DFT results

DFT (PBEsol) run on isolated Mn adatom on Ir(110) finished: distance to the nearest Ir atom (at the easiest hop's saddle) = 2.40 Å, height above the clean surface's outermost atom (at the easiest hop's saddle) = 1.34 Å, Bader charge (at the easiest hop's saddle) = 0.72 e, magnitude of its Hirshfeld spin moment (at the easiest hop's saddle) = 4.04 μB